According to DFT-r2SCAN, a Ga atom (neighbours O at 1.86, 1.87 and 1.92 Å; H at 1.53 Å; nearest metal Ga at 2.94 Å; 1.53 Å from the defect) at interstitial H (charge -1; as H on metal; nearest metals Ga at 1.5 Å, Ga at 2.5 Å, In at 2.5 Å, Ga at 3.0 Å and Ga at 3.2 Å) in amorphous In-Ga oxide (In:Ga = 1:5) (remark: such values missed their lab check; a learned potential made the glass; usually not the lowest form at this charge; includes a lasting rearrangement of the glass) has a C_Q(⁷¹Ga) of -33.9 MHz and a η (EFG) of 0.69. At the HSE06+D3(BJ)//r²SCAN+rVV10 level, a 2-atom Mo cluster on Si(100)-(2×1), with one Cl on each dimer atom (lowest form found, including any reaction with the surface) (remark: the same calculation in r2SCAN+rVV10 missed its lab check; may include a change of the surface itself; it reacts with the surface, and a lower structure may well be missing) shows an E_b/n relative to isolated gas-phase atoms (positive = bound) of 3.81 eV. According to r²SCAN+rVV10, benzaldehyde adsorbed on α-cristobalite SiO2(101) with 4.9 single silanols per nm² (coverage 0.61 per nm², intact) has a slab deformation energy of 0.30 eV, a molecular deformation energy on adsorption of 0.03 eV, an interaction energy of the deformed adsorbate and surface of -1.23 eV and a dispersion component of the adsorption energy from the nonlocal correlation functional of -0.32 eV. According to DFT-r2SCAN, the O-site N dopant in low-density a-InGaZnO4 (5.53 g/cc) (at an O site originally bonded to Ga at 1.88 Å, Zn at 1.99 Å, Ga at 2.02 Å, In at 2.31 Å, Fermi level at the conduction band minimum, against ½N2 and ½O2) (remark: a learned potential made the glass; not checked against measurements, and a related check on crystals missed; a single hole may be bound too weakly; one site in one model) has an E_form, charge state 0 of 4.72 eV. According to LAK on r²SCAN geometries, an O atom (bonded to 1 In, 1 Ga and 1 Zn; 3.11 Å from the defect) at an O vacancy holding one H (charge +1; as H on metal; the missing O was bonded to 1 In, 1 Ga and 2 Zn; nearest metals In at 2.0 Å, Zn at 2.3 Å, Zn at 2.4 Å, Ga at 2.7 Å and Zn at 3.5 Å) in amorphous multicomponent oxide with In, Ga and Zn cations in a mole ratio of 1:1:2 (remark: such values missed their lab check; a learned potential made the glass; includes a lasting rearrangement of the glass) has a ¹⁷O quadrupole coupling C_Q (eQV_zz/h) of 3.90 MHz. At the r²SCAN+rVV10 with PBEsol's Born charges and ε∞ level, (Ca, Ta) co-doped anatase TiO2 (1 Ca_Ti + 2 Ta_Ti in 16 f.u.) (lowest arrangement found, stress-free, space group P1, the ideal anatase cell's axes a ≤ b, single domain at 0 K and fixed strain) (remark: this method missed its lab check; seems to include a switch that may be irreversible; the cell is polar, so this may be a frozen ferroelectric's response) shows an ε_r along b between E = −1 and +1 MV/cm of 82.3, a ΔP_b at 1 MV/cm (stiffer polarity) of 4.96 μC cm⁻², a volumetric capacitive energy density at 1 MV cm⁻¹ along b, for the field sign giving the smaller induced polarization of 2.45 J/cm³, a ΔP_b from 0 to 1 MV/cm (E ∥ b, softer sense) of 9.43 μC cm⁻² and a volumetric capacitive energy density at 1 MV cm⁻¹ along b, for the field sign giving the larger induced polarization of 2.93 J/cm³. At the detailed balance with unit sticking on RPBE//rev-vdW-DF2 level, RhCl(CO)2 on Rh(111) (remark: the same calculation in rev-vdW-DF2 missed its lab check on binding energies) shows a common logarithm of the desorption rate coefficient k_des in s⁻¹ at 200 °C of -1.7, a common logarithm of the desorption rate coefficient k_des in s⁻¹ at 300 °C of 1.7 and a common logarithm of the desorption rate coefficient k_des in s⁻¹ at 400 °C of 4.1. At the transition-state theory with Eckart tunneling on PW6B95-D3(BJ)//ωB97X-D3(BJ) level, the gas-phase reaction MoO2Br2 + B(OH)(OSiH3)2 → MoO2(OB(OSiH3)2)Br + HBr (second reactant: a molecular model of boron's hydroxyl; surface modeled: silica) (remark: not checked against measurements; another of the model's groups binds in the highest saddle, which may lie too low) shows a log10 of the high-pressure-limit rate constant (cm³ molecule⁻¹ s⁻¹) at 100 °C of -23.8, a log10 of the high-pressure-limit rate constant (cm³ molecule⁻¹ s⁻¹) at 200 °C of -22.2, a log10 of the high-pressure-limit rate constant (cm³ molecule⁻¹ s⁻¹) at 300 °C of -21.1 and a log10 of the high-pressure-limit rate constant (cm³ molecule⁻¹ s⁻¹) at 400 °C of -20.3. According to scalar-relativistic MP2, the Ne + Se system (two neutral atoms in free space) (lowest electronic state found, classical scattering by the repulsive part of the potential, by centre-of-mass energy) (remark: not checked against measurements) has a σ_m at 100 eV of 2.75 Å², a σ_m at 300 eV of 1.67 Å², a σ_m at 1000 eV of 0.808 Å² and a σ_m at 3000 eV of 0.365 Å². At the rev-vdW-DF2 level, the reaction Co(tmeda)Cl2* + SiH3* → Co(tmeda)Cl* + SiH3Cl* on Si-terminated CoSi2(111) (tmeda: tetramethylethylenediamine) (remark: this method missed its lab check; only an estimate, as no saddle converged; the top lies below the separated reactants or products) shows an energy barrier measured from the isolated adsorbed reactants of -0.01 eV. At the ωB97M-V with measured sublimation enthalpies and rev-vdW-DF2's formation energy of the solid level, the reaction 2 MoOCl4(g) + 7 SiH2Cl2(g) → MoSi2(s) + MoO2Cl2(g) + 5 SiCl4(g) + 7 H2(g) (remark: this method missed its lab check) shows a reaction enthalpy at 298 K of -7.89 eV. At the DFT-r2SCAN level, tetragonal (P42/nmc) HfO2 with Ga on 12.5% of the cation sites and Ta on 12.5% of the cation sites (stress-free, one quasi-random Hf24Ga4Ta4O64 cell) (remark: not checked against measurements; the tetragonal cell is distorted, and is tetragonal only on average; the cell is held, and may deform if free) shows an ε_∞ (mean) of 4.69. According to CCSD(T)//PBE0-D3(BJ), the gas-phase reaction Al(nPr)Cl2 → AlHCl2 + propene (remark: not checked against measurements) has a ΔH(298 K) of reaction of 116.1 kJ mol⁻¹. According to ωB97M-V//ωB97X-D3(BJ), the gas-phase dissociative electron attachment e⁻ + Al(vinyl)3 → Al(vinyl)2⁻ + C2H3 (remark: not checked against measurements) has a 0 K thermochemical threshold energy of 2.83 eV. At the scalar-relativistic r²SCAN level, the Br + Rh system (two neutral atoms in free space) (lowest electronic state found) shows an energy spacing of the two most stable electronic configurations identified at an interatomic distance of 0.3 Å of 0.91 eV, an energy spacing of the two most stable electronic configurations identified at an interatomic distance of 1 Å of 0.17 eV, an energy spacing of the two most stable electronic configurations identified at an interatomic distance of 1.1 Å of 0.14 eV, an energy spacing of the two most stable electronic configurations identified at an interatomic distance of 1.2 Å of 0.51 eV, an energy spacing of the two most stable electronic configurations identified at an interatomic distance of 1.3 Å of 0.89 eV and an energy spacing of the two most stable electronic configurations identified at an interatomic distance of 1.5 Å of 0.97 eV. According to DD-r²SCAN, C on O's site next to Li on Ga's site in beta-Ga2O3 (space group C2/m) (in its lowest form at each charge) (remark: not checked against measurements) has a relaxation volume in charge state +2 with the Fermi level at the valence band maximum of 9.4 Å^3, a charge-state +2 relaxation volume, Fermi level pinned to the conduction band edge of 23.8 Å^3, a strain derivative of the defect formation energy, dE_f/dε, for biaxial tension in the (001) plane, q = +2, E_F at the VBM of -25 meV/% and a linear coefficient of E_f(ε) for uniaxial stress in the [100] direction, ε > 0 in tension, charge state +2, ε_F at the VBM of 61 meV/%.